Simulation summary

When a bilayer of α-In2Se3-type In2S3 (fourfold side up) on α-In2Se3-type In2S3 (fourfold side down) sliding from AbBcA BaCcB to AbBcA CbAaC stacking (under a vertical pressure of 1 GPa, sites lettered from the bottom, anions in capitals) is calculated with r2SCAN+rVV10 (remark: not checked against measurements), the magnitude of the electrostatic potential difference between the vacua on either side of a lone α-In2Se3-type In2S3 layer on this lattice is 1.64 V, the C11 component of the monolayer's 2D stiffness tensor is 87.1 N/m and the C12 component of the monolayer's 2D stiffness tensor is 32.7 N/m.